formula; symmetry; functional; theoretical density [g/cm³]; energy relative to competing phases [meV atom⁻¹]; atomisation energy per atom [eV/atom]; experiment
hexagonal CaZnOS; P6₃mc, no. 186; r2SCAN; 3.70; 8; 4.42; density 3.66 g/cm³ (hexagonal, calculated from lattice parameters)